low-density amorphous InGaZnO₄ (4.75 g/cm³), O atom (bonded to 2 In and 1 Ga; 3.83 Å from the defect) at interstitial H (charge -1; as a hydroxyl; nearest metals Zn at 2.4 Å, In at 2.7 Å, Ga at 3.0 Å, Zn at 3.4 Å and Zn at 4.0 Å) | HSE06 on r²SCAN geometries (remark: such values missed their lab check; a learned potential made the glass; metals trap two of the electrons, and in HSE06 such forms are almost never as stable as charge +1; includes a lasting rearrangement of the glass) | quadrupole coupling C_Q of ¹⁷O: 5.57 MHz
non-crystalline HfO₂ confined between the (001) faces of two Ti₃AlC electrodes, Al atom (bonded to 2 O at 1.82 to 1.84 Å and 4 Ti at 2.77 to 2.87 Å; in the electrode's outer plane) in a stack | PBEsol ΔSCF on r²SCAN geometries (remark: atoms' shifts narrowly missed their lab check; one small model of the interface; the stack's own moments are left out; the frozen core made Al's shifts 12% off in test molecules) | core-level Al 2p binding-energy shift (relative to the mean line inside the electrode): 0.61 eV | initial-state part of the Al 2p shift (relative to the mean line inside the electrode): 0.33 eV | final-state (screening) part of the Al 2p shift (relative to the mean line inside the electrode): 0.28 eV
the reaction CpH* → (Cp)* + H* on Ni/Si-terminated NiSi(010) (axes b < a < c) | optB88-vdW//rev-vdW-DF2 (remark: not checked against measurements) | reaction energy (each species adsorbed separately): 0.06 eV
gaseous ReO3F | PBE0-D3(BJ) | dipole moment: 1.14 D | HOMO energy: -10.20 eV | calculated HOMO-LUMO gap: 7.01 eV | zero-point energy: 32.5 kJ/mol | standard entropy at 298 K: 310 J/(mol K) | harmonic wavenumber of the strongest infrared band: 1039 cm-1
AlAs, substitutional beryllium impurity at the aluminum site | r2SCAN meta-GGA | Bader charge of the Be atom (defect charge -1): 1.58 e
Σ3 (111) twin boundary in B20 CoSi | DFT (PBEsol) (remark: not checked against measurements) | grain boundary energy: 1.397 J/m²
the first transition state in the aqueous cleavage of the Ge-N bond of Ge(OH)3-NHGe(OH)3 (a cluster model of the oxidised surface of a nitride of Ge) by F⁻, 3 further explicit waters, etchant at 1 mol/L, associative path; at this point: Ge-F forms | ωB97M-V/SMD//B3LYP-D4 | Ge-N Wiberg bond order (bond to the leaving group): 0.76 | intrinsic atomic orbital charge on the central Ge: 1.71 e | intrinsic atomic orbital charge on the leaving N: -1.09 e | Ge-F Wiberg bond order (forming bond): 0.14
isolated neutral Hf–Ir atom pair, lowest electronic state found, relative to the separate atoms | scalar-relativistic r²SCAN (remark: not checked against measurements) | interaction energy (1 Å apart): 270.6 eV
N at the asymmetric 52.2° grain boundary (3 -4 0)/(2 -11 10) (Σ75) in CsCl-type NiAl, lowest arrangement found, 3.25 solute atoms per nm² | PBEsol + Landauer transport (remark: the same calculation in r2SCAN missed its lab check on pure metals' clean boundaries; may depend on the cell's size; may not be converged) | specific resistance: 0.953 fΩ m² | mean electron reflection probability (incident from the (3 -4 0) grain): 49.4 % | mean electron reflection probability (incident from the (2 -11 10) grain): 49.8 % | Landauer conductance per area: 0.5208 ×10¹⁵ S/m²
amorphous oxide with a metal composition of In:Ga:Zn = 4:1:1, In atom (bonded to 5 O at 2.05 to 2.47 Å), defect-free, quenched sample 3 | HSE06 on r²SCAN geometries (remark: such values missed their lab check, which had only other elements; a learned potential made the glass) | quadrupole coupling C_Q of ¹¹⁵In: -266 MHz
amorphous Al₂O₃ with 7.2 OH groups/nm², N atom (in C6H19AlN3; bonded to 2 C and Al; accepting an H bond from O) of reacted Al(NMe2)3 (turned into C6H19AlN3 (with H from the slab, on Al and O)), coverage 0.90 per nm² | r²SCAN ΔSCF on r²SCAN+rVV10 geometries (remark: its lab check passed, but had no case like this; one small patch, and a learned potential made the glass; the surface is metastable, as it has a lower form; other products may be lower) | core-level N 1s binding energy (from the vacuum level of the adsorbate-free surface, calibrated to one measured line): 403.37 eV
clean (111) facet of Cu, reaction [C2H3O2]* + HfCp(NMe2)3 → NMe2* + [C2H3O2]Hf(C5H5)(NMe2)2* (HfCp(NMe2)3 = (cyclopentadienyl)tris(dimethylamido)hafnium) at a full inhibitor layer of acetic acid (bound by AcOH → C2H3O2* + ½ H2; 6.7 per nm²), 1.48 nm² cell, gas at 10 Pa | transition-state theory on r²SCAN+rVV10 (remark: not checked against measurements; a surface atom is drawn up, over an unknown barrier; from a constrained structure, not a true saddle; with estimated vibrations) | log10 of the prefactor of the reaction from the adsorbed state in s⁻¹ (250 °C): 12.7 | log10 of the rate constant of the reaction from the adsorbed state in s⁻¹ (250 °C): -12.4
4H-SiC, substitutional barium impurity at the silicon site, on the 2a site with 4 C neighbours at a mean 1.88 Å | r2SCAN meta-GGA (remark: this charge state isn't settled) | Bader charge of the Ba atom (defect charge +2): 1.31 e
gas-phase dissociative ionization e⁻ + Ti(NMe2)2(OH)2 → Ti(NMe2)2(OH)⁺ + OH + 2 e⁻ | r²SCAN-D4//ωB97X-D3(BJ) (remark: not checked against measurements) | thermochemical threshold energy at 0 K: 10.71 eV
reaction 9/2 [Cu(Me-amd)]2(g) + 9 [Al(CH3)2Cl]2(g) → Cu9Al4(s) + 9 Al(Me-amd)Cl2(g) + 5 Al(CH3)3(g) + 21 CH3(g), Me-amd: N,N'-dimethylacetamidinate | ωB97M-V with measured sublimation enthalpies and rev-vdW-DF2's formation energy of the solid (remark: this method missed its lab check) | reaction enthalpy at 298 K: 28.34 eV
hcp Ru(0001) / one sheet of graphene / fcc Rh(111) junction, listed from the bottom up, matched at 13:16:13 surface cells, strained by up to 0.8%, each crystal's close-packed rows turned from the last one's by 14° then 14°, taking the sheet's zigzag rows | r²SCAN+rVV10 (remark: the same calculation in r2SCAN missed its lab check; an idealized interface; a layer is distorted or partly rebuilt; it has moments that may be an artifact) | work of adhesion (between the lower Ru and the graphene): 1.47 J/m² | work of adhesion (between the graphene and the upper Rh): 1.35 J/m²
LaRu3Si2 in P6/mmm, r2SCAN structure | LAK + Boltzmann transport with a constant mean free path (remark: the same calculation in r2SCAN missed its lab check; the mean Hall coefficient's sign depends on the scattering that is assumed; so anisotropic that a polycrystal's value can lie far from the mean) | ordinary weak-field Hall coefficient at 295 K (negative if electron-like) (field along a): 2.36 ×10⁻¹⁰ m³/C | ordinary weak-field Hall coefficient at 295 K (negative if electron-like) (field along c): -19.2 ×10⁻¹⁰ m³/C | ordinary weak-field Hall coefficient at 295 K (negative if electron-like) (averaged over directions): -4.84 ×10⁻¹⁰ m³/C
near-interfacial V_O defect with one S atom added, a-Al₂O₃ on a-InGaZnO₄, 5.1 Å into the amorphous Al2O3 from interface 1 | HSE06 hybrid DFT (remark: one site in one model; a nearby site is lower; a lower state of another sort isn't counted; a lower structure may be missing; includes a wider rearrangement of the stack; not checked against measurements) | passivation reaction energy (negative if exothermic) exchanging atoms with orthorhombic S8 (Fermi level at mid-gap of amorphous InGaZnO4): 0.36 eV | passivation reaction energy (negative if exothermic) from H2S, releasing H2 (Fermi level at mid-gap of amorphous InGaZnO4): 0.78 eV
3R-MoS₂ in R3m, no. 160, substitutional tantalum impurity at the molybdenum site | r²SCAN+rVV10 with HSE06 band edges + a hydrogenic model with r²SCAN's band mass (remark: spin-orbit coupling matters here, and is left out; less sure for a partly filled d or f shell; this method missed its lab check) | transition level above valence band (0/-1): 0.08 eV | transition level below conduction band (0/-1): 1.34 eV
Ni3Si in Pm-3m, interstitial Ni | RPBE + defect scattering theory (remark: not checked against measurements; may not be converged with the cell's size; a host atom left its site as it relaxed; another form has nearly the same energy) | residual resistivity in the dilute limit: 54.4 μΩ cm per at.%
hydroxylated (101) face of α-cristobalite (SiO₂) bearing 4.9 Q³ silanols per nm², etch step (*O)TiF3 + HF(g) → *OH + TiF4(g) (HF breaking the last Ti-O back bond; once the site has reacted with 2 HF; Ti in place of the reacting Si atom; the site also has a dative bond to *OH), 1.63 nm² cell | rev-vdW-DF2//r²SCAN+rVV10 (remark: r2SCAN+rVV10 missed its lab check on barriers; a better way to the gas may need less; a higher saddle may lie on the way) | overall barrier (largest rise from any state to a later one, desorption included): 0.89 eV
single Ge_Si defect 2.5 Å beneath the Si-terminated t-WSi₂(112) surface | r²SCAN+rVV10 on rescaled rev-vdW-DF2 geometries (remark: the same calculation in rev-vdW-DF2 missed its lab check on pure metals) | substitution energy (Ge taken from solid Ge, Si returned to solid Si): 0.80 eV | segregation energy (from the like site 4.4 Å deep, negative if this site is favored): 0.14 eV
CoSi2 in Fm-3m, free-standing 1.24 nm thick (100) film, 9 atomic layers, both faces Si-terminated | PBEsol on rescaled r²SCAN geometries (remark: not checked against measurements) | excess energy over the bulk crystal (0 K, surplus atoms referred to diamond Si): 0.226 eV/atom | excess energy per nominal surface area (0 K, surplus atoms referred to diamond Si): 1.80 J/m²
pristine TiN(100), reaction [C4H7O]* + Mo(PhEt)2 → [C4H7O]Mo(PhEt)* + PhEt (Mo(PhEt)2 = bis(ethylbenzene)molybdenum) at a full inhibitor layer of butanal (bound by butanal → C4H7O* + ½ H2; 5.6 per nm²), 1.78 nm² cell, gas at 10 Pa | transition-state theory on r²SCAN+rVV10 (remark: not checked against measurements; a higher saddle may lie on the way; from a constrained structure, not a true saddle; its electronic state is in doubt; with estimated vibrations) | Arrhenius activation energy of the reaction from the adsorbed state (250 °C): 4.61 eV | log10 of the prefactor of the reaction from the adsorbed state in s⁻¹ (250 °C): 12.8 | log10 of the rate constant of the reaction from the adsorbed state in s⁻¹ (250 °C): -31.6 | log10 of the reverse rate constant in s⁻¹ (250 °C): -3.5
non-crystalline Si₃N₄ with 4.3 surface NH₂ and 4.3 surface NH per square nanometer, reaction N-H* + Ru(tmm)(CO)3 → N-Ru(CO)3(tmm·H)* (Ru(tmm)(CO)3 = tricarbonyl(trimethylenemethane)ruthenium) at a full inhibitor layer of hexafluoroacetylacetone (enol) (bound by Hhfac + NH2* → C5HO2F6* + NH3; 1.7 per nm²), less one molecule per cell,, 1.16 nm² cell, gas at 10 Pa | transition-state theory on rev-vdW-DF2//r²SCAN+rVV10 (remark: not checked against measurements; its edge-sharing tetrahedra may be unusually reactive; one patch of a glass that a learned potential made; the product can fall back, so it assumes a further step that takes 1 s; the slab has a lower form; with estimated vibrations) | log10 of the net rate per site in s⁻¹, ignoring competing reactions (150 °C): -10.5 | log10 of the net rate per site in s⁻¹, ignoring competing reactions (250 °C): -11.1 | log10 of the net rate per site in s⁻¹, ignoring competing reactions (350 °C): -11.5
wurtzite-type ZnO with beryllium substituted on 50% of the cation sites, stress-free, one quasi-random Zn24Be24O48 cell | r²SCAN+rVV10 (remark: not checked against measurements) | static permittivity perpendicular to c (at fixed strain): 8.91 | static permittivity along c (at fixed strain): 9.33
amorphous oxide with a metal composition of In:Ga:Zn = 3:1:1, O atom (bonded to 3 In and 1 Zn at 1.92 to 2.44 Å), defect-free, quenched sample 1 | HSE06 on r²SCAN geometries (remark: such values missed their lab check; a learned potential made the glass) | quadrupole coupling C_Q of ¹⁷O: 3.09 MHz
AlN in the NaCl (B1) structure containing 25% calcium and 25% titanium on the metal sites, stress-free, one quasi-random Al24Ca12Ti12N48 cell | r2SCAN meta-GGA (remark: not checked against measurements) | lattice constant a: 4.349 Å
isolated neutral Ne–Se atom pair, lowest electronic state found, positive if the Se end is positive | scalar-relativistic r²SCAN | dipole moment (1.6 Å apart): -2.56 D | dipole moment (1.8 Å apart): -1.89 D | dipole moment (2 Å apart): -1.41 D | dipole moment (2.2 Å apart): -0.92 D | dipole moment (2.4 Å apart): -0.59 D | dipole moment (2.6 Å apart): -0.37 D
acid ionization reaction C₃H₆NO₃⁻(aq) ⇌ H⁺(aq) + C₃H₅NO₃²⁻(aq), ligand, in any protonation state: L-serinate | r²SCAN-D4/SMD//B3LYP-D4 with 12 explicit outer waters (remark: the method's mean absolute error on like measurements is 2.0 log units) | pKa at 25 °C: 12.6
bare Rh(111), surface Rh atom (bonded to 9 Rh, and to O of the adsorbate; 0.1 Å above the adsorbate-free surface's top heavy atom; one of 2 alike) beside intact adsorbed acetone, coverage 1.01 per nm² | r²SCAN ΔSCF on r²SCAN+rVV10 geometries | core-level Rh 3d5/2 binding energy (from the Fermi level, calibrated to one measured line): 306.98 eV | core-level Rh 3d5/2 binding-energy shift (relative to the substrate's own line): -0.24 eV | initial-state part of the Rh 3d5/2 shift (relative to the substrate's own line): -0.32 eV | final-state (screening) part of the Rh 3d5/2 shift (relative to the substrate's own line): 0.08 eV
Sr-Hf co-doped wurtzite AlN with 4.17% Sr and 4.17% Hf on the cation sites, stress-free, one quasi-random Al44Sr2Hf2N48 cell | HSE06 hybrid DFT (remark: the same calculation in r2SCAN+rVV10 missed its lab check) | electromechanical coupling kt²: 8.6 %